low-cristobalite SiO2 (101) facet terminated by single silanols at 4.9/nm², surface O atom (bonded to H and Si; donating an H bond to O; 0.3 Å below the surface's top heavy atom; one of 8 alike) by r2SCAN on r2SCAN+rVV10 geometries -> ground-state QTAIM charge of O -1.46 e, Bader charge on O in the core-hole state, including the charge of the hole -0.85 e, spread of initial-state O 1s binding-energy shifts over like sites (maximum minus minimum) 0.15 eV
monoclinic ZrO2, substitutional Ti impurity at the Zr site, charge 0, atom: O with 3 Zr at 2.13 to 2.22 Å and 1 Ti at 2.33 Å, 2.3 Å from the defect by r2SCAN meta-GGA -> O Bader charge q (ground state) -1.33 e, shift in the QTAIM atomic charge of O from its value in the defect-free crystal 0.03 e
(001) facet of monoclinic-phase HfO2, fluorinated to 7.6 bridging F per nm², surface O atom (bonded to 3 Hf; 1.7 Å below the surface's top heavy atom; one of 4 alike) by r2SCAN on r2SCAN+rVV10 geometries (remark: one of several forms of this termination; the surface is metastable, as it has a lower form) -> ground-state QTAIM charge of O -1.31 e, Bader charge on O in the core-hole state, including the charge of the hole -0.79 e
InGaZnO4 (space group P2/m), Ga-vacancy pair (Ga_{Zn}–Va_{In}), Ga and Zn ordered in rows, charge -2, on the In site with 6 O at 2.15 to 2.21 Å, atom: O with 1 Zn at 1.88 Å and 2 In at 2.06 Å, 2.4 Å from the defect by r2SCAN meta-GGA -> O Bader charge q (ground state) -1.26 e, shift in the QTAIM atomic charge of O from its value in the defect-free crystal 0.02 e